DFT results

Formula  Case  Theory  Remark  Result
w-AlN  point defect Fe_Al, charge +1, 4 unpaired electrons  r2SCAN  sensitive to a small gap between the defect's levels  stretching force constant between Fe and N (the nearest N) 8.7 eV/Å²; stretching force constant between Fe and N (the 2nd to 4th nearest N) 8.8 eV/Å²
wurtzite GaN  point defect Fe_Ga, charge +1, 4 unpaired electrons  PBEsol  its small supercell probably lowers the symmetry; from a small supercell, whose images affect the defect strongly; sensitive to a small gap between the defect's levels  stretching force constant between Fe and N (the 3 nearest N) 8.0 eV/Å²; stretching force constant between Fe and N (the 4th nearest N) 6.9 eV/Å²